{"compound": "Au2SeBr3", "space_group": "P-1", "method": "r2SCAN+rVV10", "dNN(Au–Se) [Å]": 2.40, "dNN(Au–Br) [Å]": 2.43}
{"compound": "Mn2Pd8Ga", "space_group": "Immm", "method": "r²SCAN", "average Bader volume of Mn [Å^3]": 10.6, "average Bader volume of Pd [Å^3]": 16.8, "average Bader volume of Ga [Å^3]": 11.8}